formula & space group & case & experimental value & functional & remark & calculated band-gap energy [eV] \\
\hline
SrCuO₂ & Cmmm & - & SrCuO2 (phase not stated): optical gap 1.8 eV (charge-transfer gap) & HSE06 & - & 0.00 \\
YbZnSn & - & (11-20) film, about 9 Å thick, with Pb for the outermost Sn & - & HSEsol & - & 0.00 \\
RhCoP & P4/nmm & (100) surface plane, thickness t = 14.0 Å & - & HSE06 & - & 0.00 \\
TaNb₂Co₉ & R3̄m & (0001) surface plane, thickness t = 6.2 Å & - & r2SCAN & - & 0.00 \\
Hg₂Zn₃Se₄Te & Imm2 & (010) surface plane, thickness t = 8.4 Å & - & PBEsol & - & 0.54 \\
CaAg2In & Fm-3m & (110) surface, 7.3 Å film & - & HSE06 & - & 0.00 \\
orange mercury diiodide & I4₁/amd & ultrathin sheet, 1 layer thick & bulk HgI2 (P42/nmc): band gap 2.15 eV (298 K) & HISS & - & 3.27 \\
MnNi2 & I41/amd & (001) surface, 16.2 Å film & - & r2SCAN & - & 0.00 \\
V2MoPd & P4/mmm & (110) surface, 10.8 Å film & - & HSE06 & - & 0.00 \\
Be2ZnSe3 & Cc & (010) surface, 5.6 Å film & - & HSEsol & - & 2.93 \\
MgAg2SiS4 & Fmm2 & - & - & mBJ & - & 2.66 \\
IrCoRhAl₄ & Amm2 & - & - & HSE12s & - & 0.00 \\
MnAlB & C2/m & - & - & HSEsol & - & 0.63 \\
Co₃Ag₃Cu & R3m & - & - & LDA & - & 0.00 \\
Ba₂Pt₆SiAs & R3̄m & (112̄0) surface plane, thickness t = 13.4 Å & - & HISS & - & 0.00 \\
MgRh₂ & P6₃/mmc & (101̄0) surface plane, thickness t = 4.4 Å & - & HSE06 & - & 0.00 \\
In4AlP3Sb2 & I-4m2 & (100) surface, 6.4 Å film & - & AM05 & doubtful: the gap is so narrow that the bands may be crossed or inverted & 0.06 \\
Si₂GeSn & Ama2 & (100) surface plane, d_slab = 8.0 Å, hydrogen termination & - & r2SCAN & - & 1.21 \\
K4MgCdSn2 & P-6m2 & (11-20) surface, 7.8 Å film & - & HSE12s & doubtful: the gap is so narrow that the bands may be crossed or inverted & 0.06 \\
Rh3BSn & I4/mcm & - & - & PBEsol & - & 0.00 \\
Ag₂Cu₇ & C2/m & (100) surface plane, thickness t = 5.2 Å & - & HSE06 & - & 0.00 \\
MgPtCuIn & F4̄3m & (110) surface plane, thickness t = 6.7 Å & - & HSEsol & - & 0.00 \\
LaCu₂P₂ & I4/mmm & - & - & HISS & - & 0.00 \\
ZrCuGa & P6̄m2 & (112̄0) surface plane, thickness t = 10.4 Å & - & SCAN+rVV10 & - & 0.00 \\